Calculated properties

Compound	System	Functional	Remark	Ez in the film (+z along the out-of-plane polarization) [MV/cm]
short-circuited TaN(111)/Hf0.5Zr0.5O2(001)/TaN(111) capacitor with a polar Pca2_1 film and Ta-terminated electrodes	8 cation layers thick, ordered alloy, rock-salt TaN strained to match the film, abrupt interfaces, single domain, polarization referenced to cubic fluorite, 1/2 extra F per outermost cation at the top interface, polarization pointing toward that interface	TASK on r2SCAN+rVV10 geometries	not checked against measurements; an electrode reconstructed	-2.1
shorted MIM capacitor with a wurtzite Al0.67Sc0.33N(0001) dielectric and Pt(111) electrodes	8 cation planes thick, ordered alloy with zigzag chains of the rarer cation, fcc Pt strained to fit the film, single domain, with 1/3 O added for each outermost cation at its top interface, polarized away from the top interface	r2SCAN+rVV10	not checked against measurements; an interface reacted	4.1
RuAl(110)/Pca2_1-Hf0.5Zr0.5O2(001)/RuAl(110) heterostructure under short-circuit boundary conditions	film thickness 10 cation planes, chemically ordered alloy, CsCl-structured RuAl strained in-plane to match the film, atomically sharp interfaces, single-domain state, P measured from cubic fluorite	RPBE on r2SCAN+rVV10 geometries	not checked against measurements	0.3
shorted thin-film capacitor of wurtzite-structured ZnO(0001) with Ti-terminated TiN(111) as top and bottom electrodes	single-domain film of 8 cation layers, rocksalt TiN strained to the film lattice	RPBE on r2SCAN+rVV10 geometries	not checked against measurements; an interface reacted; sensitive to the k-mesh; carriers spilled into the film in r2SCAN+rVV10, so barriers and fields reflect a pinned band edge, not the interface	2.4
a shorted capacitor of wurtzite Al0.67Sc0.33N (0001) between Ti-ended TiN(111) electrodes	8 cation planes thick, ordered alloy with zigzag chains of the rarer cation, rock-salt TiN strained to fit the film, single domain, with Y in place of all the outermost cations at its top interface, polarized toward the top interface	LDA on r2SCAN+rVV10 geometries	not checked against measurements; the electrode is strained by up to 5.6%; an interface reacted	1.3
shorted metal-ferroelectric-metal structure of Pca2_1 Hf0.5Zr0.5O2(111) with Ru(0001) as top and bottom electrodes	6 cation planes thick, ordered alloy, hcp Ru strained to fit the film, abrupt single-domain model, polarization counted from cubic fluorite, with Mg in place of all the outermost cations and 1 O removed for each outermost cation at its top interface, polarized toward the top interface	LDA on r2SCAN+rVV10 geometries	not checked against measurements	3.5
a shorted capacitor of polar (Pca21) Hf0.5Zr0.5O2 (001) between Ti-ended TiN(111) electrodes	8 cation planes thick, ordered alloy, at -1% biaxial strain, rock-salt TiN strained to fit the film, abrupt single-domain model, polarization counted from cubic fluorite	RPBE on r2SCAN+rVV10 geometries	not checked against measurements	0.2
short-circuited TiN(111)/HfO2(001)/TiN(111) capacitor with a polar Pca2_1 film and Ti-terminated electrodes	8 cation planes thick, rock-salt TiN strained to fit the film, abrupt single-domain model, polarization counted from cubic fluorite, with 1/2 O removed and 1/2 N added for each outermost cation at its top interface, polarized away from the top interface	TASK on r2SCAN+rVV10 geometries	not checked against measurements	-1.6
slab of Pca2_1 Hf0.5Zr0.5O2(111) in contact on both sides with the (111) surface of short-circuited rhodium electrodes	6 cation planes thick, ordered alloy, fcc Rh strained to fit the film, abrupt single-domain model, polarization counted from cubic fluorite, with 1/2 O added and 1/2 H added for each outermost cation at its top interface, polarized away from the top interface	RPBE on r2SCAN+rVV10 geometries	not checked against measurements	-0.4
FE PbZr0.5Ti0.5O3 (tetragonal, P4mm, (001) orientation) contacted on both sides by TiN(001) electrodes shorted together	17 cation planes thick, ending in (Zr,Ti)O2, ordered alloy, rock-salt TiN strained to fit the film, abrupt single-domain model	LDA on r2SCAN+rVV10 geometries	not checked against measurements; the electrode is strained by up to 5.5%; carriers spilled into the film in r2SCAN+rVV10, so barriers and fields reflect a pinned band edge, not the interface	-1.5
shorted thin-film capacitor of wurtzite-structured Al0.86B0.14N(0001) with Si-terminated NiSi2(111) as top and bottom electrodes	8 cation planes, zigzag-chain alloy, strained fluorite-type NiSi2 electrodes, atomically sharp interfaces, single domain	PBEsol on r2SCAN+rVV10 geometries	not checked against measurements; the electrode is strained by up to 5.8%; an electrode reconstructed	3.6
shorted MIM capacitor with a wurtzite Ga0.67Sc0.33N(0001) dielectric and Ir(111) electrodes	8-cation-layer monodomain film, zigzag-chain ordering of the minority cation, abrupt interfaces, face-centered cubic iridium strained to match	RPBE on r2SCAN+rVV10 geometries	not checked against measurements	2.6